DFT results

The recoil ejection of F from the surface of initially bare cubic TaN(100), then modified (added F: 10.4 per nm²) (kick along the outward normal to the F atom, which has 1 F-Ta bond to the surface and is outermost, 0.77 nm² cell at 0 K, one trajectory after a recoil of 6.123 eV) was studied in r2SCAN molecular dynamics, where its gain in potential energy (at 7.21 fs) equals 1.75 eV, its gain in potential energy (at 16.39 fs) equals 3.62 eV, its gain in potential energy (at 28.96 fs) equals 4.69 eV, its gain in potential energy (at 42.3 fs) equals 5.04 eV and its gain in potential energy (at 59.14 fs) equals 5.26 eV.
a free-standing (-111) film of 6 cation layers cut from monoclinic (P21/c) Hf0.5Zr0.5O2 (Hf and Zr in alternate planes, bare, doped with 1 Ba for Hf and 1 O vacancy per 44 Å² cell, dopants in the outermost cation layer) was studied in r2SCAN+rVV10 (remark: not checked against measurements), where its mean change on doping in the bond vectors of cation layer 1 (counted from the face near the dopants) equals 0.55 Å, its mean change on doping in the bond vectors of cation layer 2 (counted from the face near the dopants) equals 0.08 Å, its mean change on doping in the bond vectors of cation layer 3 (counted from the face near the dopants) equals 0.02 Å, its mean change on doping in the bond vectors of cation layer 4 (counted from the face near the dopants) equals 0.01 Å, its mean change on doping in the bond vectors of cation layer 5 (counted from the face near the dopants) equals 0.00 Å and its mean change on doping in the bond vectors of cation layer 6 (counted from the face near the dopants) equals 0.00 Å.
Within TASK on r2SCAN geometries, MgZnO2 (Pmc21) with Al on 6.25% of the Zn sites (1.3×10²¹ cm⁻³) (ordered alloy, periodic array of neutral dopants, at the undoped r2SCAN lattice, no spin-orbit coupling) (remark: the same calculation in HSE06 missed its lab check) is found to have a computed change in the band gap on doping (between the host-like band edges) of -0.073 eV.
The reaction Si-O + H2S → Si-SH + H-O of one molecule with one Si-O bond in organosilicate glass (SiCOH) with 25% of the bridging O atoms replaced by CH2 (Si32C16O48H32 supercell) (site selected as typical, Si–O distance 1.62 Å, first shell of 4 O for the attacked Si and 2 Si for the leaving O, Si–O–Si = 136°) was studied in PBE0-D3(BJ) on r2SCAN+rVV10 geometries (remark: the glass is a bond-switching model; leaves out any barrier to the bond's final parting), where its computed gap of the cell at Γ (at the transition state) equals 5.84 eV.
The reaction Sn* + 4 F* + 3 Ga(NMe2)3(g) → Sn vacancy + SnF(NMe2)3(g) + 3 GaF(NMe2)2(g) at a top Sn atom (originally bonded to 5 O and 1 F) on fluorinated rutile SnO2(110), with 9.3 F per nm² (1.29 nm² cell) was studied in RPBE//r2SCAN+rVV10 (remark: r2SCAN+rVV10 missed its lab check on which materials etch; sensitive to the slab's thickness), where its overall reaction energy per atom removed equals 1.85 eV.
trisilylamine adsorbed on Si(100)-(2×1), with one F on each dimer atom (coverage 0.85 per nm², reacted: split into Si3NH8F (with F from the surface, unbound) and H (on Si), 1 Si-H bond opened) was studied in RPBE-D3//r2SCAN+rVV10 (remark: not checked against measurements; other products may be lower), where its reactive adsorption energy from the gas (negative if exothermic) equals -0.97 eV.
Within r2SCAN+rVV10, the reaction Hf-O + H2S → Hf-SH + H-O of one molecule with one Hf-O bond in amorphous HfSiO4 (at one 2 Å bond picked for a low transition state, with the attacked Hf bonded to 6 O, and the leaving O to 1 Si and 1 Hf at an angle of 164° to the bond) (remark: this method missed its lab check on reaction energies; a learned potential made the glass; other bonds change too; the search is unsure in glasses with a metal; the attacked bond doesn't fully break) is found to have a free energy of reaction (each gas at 1 bar, 25 °C) of 0.01 eV, a free energy of reaction (each gas at 1 bar, 400 °C) of 0.64 eV and a free energy of reaction (each gas at 1 bar, 900 °C) of 1.45 eV.
Within HSE06, Ga on Zn's site next to a vacancy of O in wurtzite ZnO (P63mc) (net spin 0 μB at charge +3 and 1 μB at charge +2, in a metastable form at charge +3) (remark: one charge is never the lowest (negative U); the pair isn't bound at some charges; such values missed their lab check) is found to have a relaxation energy (charge +3, from the geometry of charge +2) of 1.29 eV, a Huang Rhys factor (charge +3, from the geometry of charge +2) of 72, an effective phonon energy (charge +3, along the +3/+2 configuration coordinate) of 16 meV and an effective phonon energy (charge +2, along the +3/+2 configuration coordinate) of 19 meV.
Zn on Al's site in zinc-blende AlAs (F-43m) (in its lowest form at each charge) was studied in DD-r2SCAN (remark: not checked against measurements), where its lowest principal value of the elastic dipole (positive if it expands the crystal) (charge 0) equals -4.3 eV, its middle principal value of the elastic dipole (positive if it expands the crystal) (charge 0) equals 2.3 eV and its highest principal value of the elastic dipole (positive if it expands the crystal) (charge 0) equals 2.3 eV.
Within PBEsol on HSE06 geometries, the (C_{N} + Hf_{Al}) complex in AlN (spin-1/2 defect with charge +1 in a roughly C_3v configuration) is found to have a net spin on all the Al atoms of 0.04 electrons, a net spin on all the C atoms of 0.56 electrons, a net spin on all the Hf atoms of 0.12 electrons and a net spin on all the N atoms of 0.28 electrons.
the transition state of the gas-phase protolysis TaBr5 + H2O2 → Ta(OOH)Br4 + HBr (singlet path) was studied in ωB97X-D3(BJ), where its magnitude of the imaginary frequency equals 560 cm-1 and its total Hirshfeld charge on the first reactant's atoms equals 0.04 e.
Within harmonic transition-state theory on optB88-vdW//rev-vdW-DF2, the reaction Rh(EtCp)(chd)* → Rh(cyclo[C(CHCH3)CHCHCHCH])(chd)* + H* on Rh(100) (chd: 1,3-cyclohexadiene) (remark: the same calculation in rev-vdW-DF2 missed its lab check on barriers; a bond is so stretched that an adsorbate may be little more than its pieces; an adsorbate's ring lies on the surface, and has nearly left its metal) is found to have a log10 of the backward rate constant in s⁻¹ (300 °C, per site at unit coverages) of -16.3.
BP (F-43m) with 6.25% of the B atoms replaced by Mg (2.7×10²¹ cm⁻³) (neutral dopants arranged periodically, fixed undoped r2SCAN cell, without spin-orbit interaction) was studied in TASK on r2SCAN geometries (remark: the same calculation in HSE06 missed its lab check; the band is ill-defined at some k-points; the mass is rough, as the band is strongly mixed), where its optical effective mass of the holes equals 0.466 m_e and its unscreened plasma energy equals 2.82 eV.
gaseous Mo(HCOO)I3 was studied in ωB97M-V//ωB97X-D3(BJ), where its ground-state spin multiplicity equals 3.
Within r²SCAN, cation-codoped polar orthorhombic Hf0.5Zr0.5O2 containing La (6.25% of cation sites) and Ta (6.25% of cation sites) ((001) thin film under +2% epitaxial strain, equal biaxial, one Hf14Zr14La2Ta2O64 SQS supercell, single-domain, Cartesian 1 along the longest lattice vector of the polar cell, 3 along +P with fluorite as the zero of polarization) (remark: not checked against measurements) is found to have a piezoelectric constant d33,f of a clamped film (along its normal) of -14.55 pm/V.
an isolated Ir adatom on fully H-terminated diamond(111), one H per top C atom was studied in rev-vdW-DF2 (remark: the same calculation in r2SCAN+rVV10 missed its lab check on metal adatoms; it has partly or wholly broken a bond of the surface), where its adsorption energy from the free atom (negative if bound) equals -2.437 eV.
Within HSE06 on r2SCAN geometries, a Zn atom (with a share of the trapped electrons; neighbours O at 1.94, 1.99 and 2.11 Å; nearest metal Ga at 2.40 Å; 1.74 Å from the defect) at an O vacancy with one H 3.8 Å away (charge -1; as H on metal; the missing O was bonded to 2 Ga and 1 Zn; the metals nearest to the vacant site are Zn at 1.7 Å, Ga at 1.8 Å, Zn at 2.1 Å, Zn at 2.4 Å and Zn at 2.8 Å) in amorphous Ga-Zn-O with Ga:Zn = 1:2 (remark: such values missed their lab check; a learned potential made the glass; metals trap two of the electrons, and in HSE06 such forms are almost never as stable as charge +1) is found to have a quadrupole coupling C_Q of ⁶⁷Zn of 18.9 MHz and a field-gradient asymmetry η of 0.87.
The (C_{N} + Si_{N}) complex in β-Si3N4 (charge -1, spin 1/2, on the N site with 3 Si at a mean 1.73 Å and the N site with 3 Si at a mean 1.73 Å, about C1 symmetry, nucleus: Si with 1 C at 1.95 Å and 3 Si at 2.11 to 2.19 Å, part of the defect, 2.11 Å from the atom with the most spin) was studied in PBEsol on HSE06 geometries (remark: this charge is never the stable one; the isotropic part lacks core polarization), where its isotropic ²⁹Si hyperfine coupling a equals -52.3 MHz and its axial ²⁹Si hyperfine coupling b (A∥ = a + 2b) equals -6.89 MHz.
Within optB88-vdW//rev-vdW-DF2, O3 adsorbed on Ru(10-15) precovered with 2.2 tmm per nm² (1.35 nm² cell, tmm: trimethylenemethane) (remark: the same calculation in rev-vdW-DF2 missed its lab check on clean surfaces; an adsorbed state may be short-lived; it may split as it lands; the layer has a lower arrangement that the search missed; the search may have missed a lower arrangement of the layer) is found to have an adsorption energy (negative if bound) of -4.39 eV.
An O atom (in C7H9O2Si; bonded to C and Si; accepting an H bond from O) of the adsorbed product of the step O-SiPh(OMe)2* + H2O → O-SiPh(OH)(OMe)* + MeOH (earlier: SiPh(OMe)3 binds at O-H and loses OMe as MeOH) on (101) surface of α-cristobalite SiO2 with a single-silanol density of 4.9 nm⁻² (θ = 0.61 nm⁻²) was studied in r2SCAN ΔSCF on r2SCAN+rVV10 geometries (remark: not checked against measurements; the product may have lower forms), where its core-level O 1s binding-energy shift (relative to O bonded to C and Si in gaseous SiPh(OMe)3) equals 0.21 eV.
Within RPBE//rev-vdW-DF2, the H-elimination step cyclo[C(CHC)CHCHCHCH]* → cyclo[C(CC)CHCHCHCH]* + H* on a RuAl(110) slab with Al/Ru termination is found to have an activation barrier from the adsorbed reactant of 0.82 eV.
Within HSE06-D3(BJ)//r2SCAN+rVV10, the reaction CH3* → CH3(g) (desorption of a radical) at a surface In atom on otherwise uncovered (110) surface of InSb (nothing adsorbed on one neighboring Sb, simulation cell of 1.80 nm²) (remark: not checked against measurements) is found to have a desorption energy of 1.27 eV.
the Pt(001)/P4mm-PbZr0.5Ti0.5O3(001)/Pt(001) junction in short circuit (16 cation planes thick, ending in (Zr,Ti)O2 below and PbO above, ordered alloy, fcc Pt strained to fit the film, abrupt single-domain model, at the top electrode) was studied in TASK on r2SCAN+rVV10 geometries (remark: the same calculation in r2SCAN+rVV10 missed its lab check; includes any change in the interface's bonding), where its change in the electron barrier on polarization switching (pointing away from the electrode minus toward it) equals 0.93 eV.
Within r²SCAN, a Ga atom (bonded to 4 O; 3.28 Å from the defect) at interstitial H (charge -1; as H on metal; nearest metals Ga at 1.6 Å, Ga at 1.6 Å, Ga at 2.9 Å, Ga at 3.0 Å and Ga at 3.3 Å) in amorphous Ga-Zn-O with Ga:Zn = 5:1 (remark: such values missed their lab check; a learned potential made the glass; usually not the lowest form at this charge) is found to have a quadrupole coupling C_Q of ⁷¹Ga of 9.3 MHz and a field-gradient asymmetry η of 0.16.
Ir impurity in Ta (No. 136) was studied in PBEsol on r2SCAN geometries (remark: the same calculation in r2SCAN missed its lab check), where its equilibrium activation energy of diffusion as an interstitial, from its most stable site equals 4.52 eV.
Within r2SCAN on HSE06 geometries, Ti on Ga's site in zinc-blende GaP (F-43m) (charge 0, spin 1/2, about D2 symmetry, nucleus: Ga with 4 P at 2.36 to 2.37 Å, 3.88 Å from the atom with the most spin, mean of 4 alike) is found to have a net spin on the atom (in its Voronoi cell) of -0.001 electrons.
Within r²SCAN, AlFe (No. 221) (under [111] uniaxial tensile stress) (remark: a lower, probably false magnetic state was set aside; run without spin, though a magnetic state lies lower at the highest stress) is found to have a transverse strain (perpendicular to the load and to [1-10], at 1% tensile strain) of -0.2 %, a transverse strain (perpendicular to the load and to [1-10], at 2.5% tensile strain) of -0.5 %, a transverse strain (perpendicular to the load and to [1-10], at 5% tensile strain) of -0.9 %, a transverse strain (perpendicular to the load and to [1-10], at 7.5% tensile strain) of -1.3 %, a transverse strain (perpendicular to the load and to [1-10], at 10% tensile strain) of -1.8 % and a transverse strain (perpendicular to the load and to [1-10], at 12.5% tensile strain) of -2.3 %.
Within rev-vdW-DF2, the reaction W(C2H4)Br* → WBr* + C2H4* on W(110) (remark: this method puts whole depositions too far uphill) is found to have a reaction energy (each species adsorbed separately) of 0.38 eV.
A Zn atom (bonded to 4 O; 3.96 Å from the defect) at interstitial H (charge +1; as a hydroxyl; nearest metals Zn at 2.3 Å, Zn at 2.4 Å, Zn at 2.5 Å, Zn at 2.5 Å and Zn at 2.8 Å) in amorphous In-Zn-O with In:Zn = 1:5 was studied in HSE06 on r2SCAN geometries (remark: such values missed their lab check; a learned potential made the glass), where its quadrupole coupling C_Q of ⁶⁷Zn equals 23.4 MHz.
W_{In} in ZnGaInO4 (No. 10) (Ga and Zn ordered in rows, charge +2, spin 1/2, on the In site with 6 O at a mean 2.19 Å, about Ci symmetry, nucleus: O with 1 W at 2.01 Å, 1 Zn at 2.06 Å and 2 In at 2.22 to 2.24 Å, 2.01 Å from the atom with the most spin, mean of 2 alike) was studied in PBEsol on HSE06 geometries (remark: sensitive to the k-mesh), where its isotropic ¹⁷O hyperfine coupling a equals -10.2 MHz, its axial ¹⁷O hyperfine coupling b (A∥ = a + 2b) equals -3.87 MHz, its quadrupole coupling eQVzz/h of ¹⁷O equals -0.59 MHz and its net spin on the atom (in its Voronoi cell) equals 0.039 electrons.
the product complex of the gas-phase protolysis Rh(hfac)(CO)2 + H2O2 → Rh(OOH)(CO)2 + Hhfac (singlet; Hhfac: hexafluoroacetylacetone (enol), hfac: hexafluoroacetylacetonate) was studied in PW6B95-D3(BJ)//ωB97X-D3(BJ) (remark: not checked against measurements), where its enthalpy at 298 K relative to the separated reactants equals 59.8 kJ/mol.
Within RPBE//rev-vdW-DF2, Ir(cod)Cp adsorbed on Ir(211) precovered with 7.7 CO per nm² (1.82 nm² cell, cod: 1,5-cyclooctadiene) (remark: the same calculation in rev-vdW-DF2 missed its lab check on clean surfaces) is found to have a formation energy (against Ir(cod)Cp(g)) of 0.73 eV.